Simulation summary

Rh(CH2CHCH2)(CO) on Al/Rh-terminated RhAl(110) in the presence of preadsorbed Al(CH3) (4.0 × 10¹⁴ cm⁻²), surface cell area 1.01 nm² by rev-vdW-DF2 => net adsorbate charge (Bader partitioning of the electron density) -0.93 e, adsorption-induced work function change -0.12 eV, maximum harmonic vibrational wavenumber of the adsorbate 3126 1/cm
Ti(NH2)Cp2 adsorbed on N/Ti-terminated TiN(100) by rev-vdW-DF2 => net adsorbate charge (Bader partitioning of the electron density) -0.41 e, adsorbate-induced work function change, one adsorbate per 1.34 nm² -0.07 eV, maximum harmonic vibrational wavenumber of the adsorbate 3426 1/cm
SiH3CH3 adsorbed on Si-terminated tetragonal MoSi2(112) precovered with 19.4 Mo per nm², 1.24 nm² cell by rev-vdW-DF2 (remark: an adsorbed state may be short-lived; it may split as it lands) => net adsorbate charge (Bader partitioning of the electron density) -0.58 e, adsorption-induced work function change 0.20 eV, maximum harmonic vibrational wavenumber of the adsorbate 3031 1/cm
Ni(CH3CH(CH3)NCHCHNC(CH3)CH3) adsorbed on Ni/Si-terminated NiSi(010) (axes b < a < c) by rev-vdW-DF2 => net adsorbate charge (Bader partitioning of the electron density) -2.05 e, adsorbate-induced work function change, one adsorbate per 1.73 nm² -0.79 eV, maximum harmonic vibrational wavenumber of the adsorbate 3095 1/cm
CHCHCCC on Co/Si-terminated CoSi2(110) by rev-vdW-DF2 => net adsorbate charge (Bader partitioning of the electron density) -2.27 e, adsorbate-induced work function change, one adsorbate per 1.21 nm² -0.28 eV, maximum harmonic vibrational wavenumber of the adsorbate 3055 1/cm
CCCHC(CF2)O adsorbed on Al/Cu-terminated θ-CuAl2(101) by rev-vdW-DF2 => net adsorbate charge (Bader partitioning of the electron density) -3.50 e, adsorbate-induced work function change, one adsorbate per 1.41 nm² 0.02 eV, maximum harmonic vibrational wavenumber of the adsorbate 3028 1/cm
ClF3 on non-crystalline HfO2 with 6.7 F per nm², molecular adsorption, coverage 0.84 nm⁻² by r2SCAN+rVV10 (remark: partly dissociated, with a bond stretched by over 18%; one small patch, and a learned potential made the glass; the surface is metastable, as it has a lower form; at best metastable, as a reacted form is lower in r2SCAN+rVV10) => Bader net charge on the adsorbed molecule or its fragments -0.27 e, ΔE_vac on adsorption 0.27 eV
CF2 adsorbed on graphite(0001), coverage 0.77 per nm², intact by r2SCAN+rVV10 => Bader net charge on the adsorbed molecule or its fragments -0.03 e, work function change upon adsorption 0.05 eV
SiH2 on IrSi(011) (axes b < a < c), Si termination, precovered with 15.3 Si per nm², surface cell area 1.57 nm² by rev-vdW-DF2 (remark: the surface itself rearranges; the layer is metastable) => net adsorbate charge (Bader partitioning of the electron density) 0.12 e, adsorption-induced work function change -0.15 eV, maximum harmonic vibrational wavenumber of the adsorbate 2135 1/cm
SiH3SiH2SiH2 adsorption on the Ru/Si-terminated CsCl-type RuSi(110) surface bearing 12.3 F per nm², surface cell area 0.97 nm² by rev-vdW-DF2 (remark: the surface itself rearranges; the layer rearranges into a lower form than its reference; an adsorbate has partly split; an adsorbed state may be short-lived; the layer has a lower arrangement that the search missed; may include a further rebuilding of the surface) => net adsorbate charge (Bader partitioning of the electron density) 0.93 e, adsorption-induced work function change -0.71 eV, maximum harmonic vibrational wavenumber of the adsorbate 2198 1/cm
COOH on acac-precovered Ir(111) (3.1 acac/nm²), 1.61 nm² cell, acac: acetylacetonate by rev-vdW-DF2 (remark: an adsorbed state may be short-lived; the layer has a lower arrangement that the search missed; the search may have missed a lower arrangement of the layer) => net adsorbate charge (Bader partitioning of the electron density) -0.37 e, adsorption-induced work function change -0.17 eV, maximum harmonic vibrational wavenumber of the adsorbate 3479 1/cm
CH2CHCH2-precovered (5.2 nm⁻²), Si-terminated NiSi2(111) with adsorbed SiH3N(CH3)2, surface cell area 1.15 nm² by rev-vdW-DF2 (remark: the surface itself rearranges; the layer has a lower arrangement that the search missed; the search may have missed a lower arrangement of the layer) => net adsorbate charge (Bader partitioning of the electron density) 0.01 e, adsorption-induced work function change -0.02 eV, maximum harmonic vibrational wavenumber of the adsorbate 2999 1/cm
BOC(CH3)(CHC(CH3)(O)) adsorbate on Mo(111) by rev-vdW-DF2 => net adsorbate charge (Bader partitioning of the electron density) -1.57 e, adsorbate-induced work function change, one adsorbate per 1.2 nm² -0.37 eV, maximum harmonic vibrational wavenumber of the adsorbate 3049 1/cm
trimethylindium (TMI) on pristine GaP(110), molecular adsorption, coverage 0.80 nm⁻² by r2SCAN+rVV10 (remark: partly dissociated, with a bond stretched by over 18%; at best metastable, as a reacted form is lower in r2SCAN+rVV10) => Bader net charge on the adsorbed molecule or its fragments 0.07 e, ΔE_vac on adsorption -0.67 eV
CH3CH(CH3)N adsorbate on Ni2Al3(10-11), Al-terminated by rev-vdW-DF2 => net adsorbate charge (Bader partitioning of the electron density) -1.69 e, adsorbate-induced work function change, one adsorbate per 1.21 nm² -0.33 eV, maximum harmonic vibrational wavenumber of the adsorbate 3007 1/cm
Co(CO)4 adsorbed on Co/Si-terminated CoSi(100) precovered with 2.6 N(CH3)2 per nm², 1.17 nm² cell by rev-vdW-DF2 (remark: an adsorbed state may be short-lived; it may split as it lands) => net adsorbate charge (Bader partitioning of the electron density) -0.66 e, adsorption-induced work function change 0.82 eV, maximum harmonic vibrational wavenumber of the adsorbate 1995 1/cm